Computed values

[GGA-PBE] Ge3Si3N8 [R3]: elastic stiffness constant C33 = 451.8 GPa, elastic stiffness constant C44 = 107.0 GPa, VRH Poisson's ratio = 0.264, empirically estimated Vickers hardness = 18.44 GPa, speed of sound (longitudinal, polycrystalline) = 9.083 km/s, transverse acoustic velocity v_T in polycrystalline form = 5.146 km/s